According to r2SCAN, ZrLi2Na2O4 (C2/m) has a unit-cell edge length a of 10.93 angstrom, a cell length b of 3.223 angstrom and a c-axis lattice parameter of 7.767 angstrom.
At the BEEF-vdW level, VRb2Cl3F (Immm) (remark: not the ground state; doubtful: it includes the strain energy of another functional's geometry) shows an E_f of -2.05 eV/atom.
According to r2SCAN, the neutral point defect Zn_{Ni} in GaZnNi (P4_2/mmc) (24-site supercell) has an average outward relaxation of the first-neighbor shell around the defect of 0.040 angstrom and a largest displacement of a host atom of 0.085 angstrom.
At the PBEsol level, SnPd4Y2(10-11) surface (R-3m) (7.7 Å thick film) shows a theoretical electronic band gap of 0.00 eV.
According to PBEsol, Pd7Rh2 (P-31m) has a N(E) within ~0.4 eV of E_F of 1.709 states/eV per atom.
According to PBEsol, Mn2PbO6(11-20) surface (P-31m) (7.4 Å thick film) (remark: not the ground state) has an E_surf of 0.62 J/m^2.
According to r2SCAN, V4Sr5O15 (P-3m1) (remark: doubtful: two programs disagree under PBEsol) has an E_f of -3.02 eV/atom.
At the RPA@r²SCAN level, ZrHf3Li2N6 (Cm) shows a ΔH_mix relative to LiHf2N3 (P-3m1) and LiZr2N3 (P-3m1) of 7.844 meV/atom.
According to HISS, Ga6ScY2(10-10) surface (P6/mmm) (12.7 Å thick film) has a N(E) within ~0.2 eV of E_F of 0.373 states/eV per atom.
At the r2SCAN level, ZnAg2Si2 (C2/m) shows a N(E) within ~0.4 eV of E_F of 0.302 states/eV per atom.
At the HSE06 level, Ga2SiS(110) surface (I-42d) (11.7 Å thick film) shows a theoretical E_g^dir of 1.753 eV.
According to LDA, B2 CuBe(110) surface (15.1 Å thick film) has an electron work function of 5.33 eV.
At the rev-vdW-DF2 level, a (100) film of YPd2Au8 (about 7 Å thick (on the ordered crystal's own axes), with Ag for the outermost Au) shows a theoretical electronic band gap of 0.00 eV.
According to HISS, Zn2AgPd (Fm-3m) has a N(E) within ~0.2 eV of E_F of 0.247 states/eV per atom and an average v_F of 14.38 10⁵ m/s.
At the r2SCAN level, Fe3MnB4 (Pmm2) shows a N(E) within ~0.4 eV of E_F of 0.420 states/eV per atom, a spin polarization near the Fermi level of -32.54 % and a maximum site-projected spin moment of 2.497 μ_B.
According to HSE06, the point defect Na_{Ag} in AgGeTaO5 (C2/c) (1 in every 4 substituted) has a theoretical largest gap near E_F of 4.022 eV and a theoretical highest occupied to lowest unoccupied eigenvalue gap of 4.022 eV.